Simulation summary

formula	space group	case	theory	computed VBM–CBM gap [eV]
TiHf2ZrSi4	Pmm2	with the lattice vectors of ZrNb2TiSi4	r2SCAN	0.0
Al8Co2MgCa	Cmmm	+2% biaxial strain parallel to (001)	PBE	0.0
smithsonite (ZnCO3)	R-3c	-	vdW-DF-cx+U	4.2
CuSbF4	Cmmm	3 GPa	PBEsol	0.0